Simulation summary

formula  case  theory  remark  result
amorphous Ga-Zn oxide (Ga:Zn = 1:2)  Ga atom (bonded to 4 O at 1.79 to 1.93 Å), defect-free, quenched sample 2  DFT (r2SCAN)  such values missed their lab check; a learned potential made the glass  nuclear quadrupole coupling constant C_Q of ⁷¹Ga -20.6 MHz; quadrupole asymmetry parameter η 0.80
amorphous In-Ga-Zn oxide (In:Ga:Zn = 5:1:6)  O atom (bonded to 1 In and 3 Zn; 3.79 Å from the defect) at interstitial H (charge -1; as H on metal; nearest metals Zn at 1.6 Å, Zn at 1.7 Å, In at 2.7 Å, In at 3.4 Å and Ga at 3.6 Å)  HSE06 on r2SCAN geometries  such values missed their lab check; a learned potential made the glass; usually not the lowest form at this charge; includes a lasting rearrangement of the glass  ¹⁷O quadrupolar coupling constant C_Q -2.03 MHz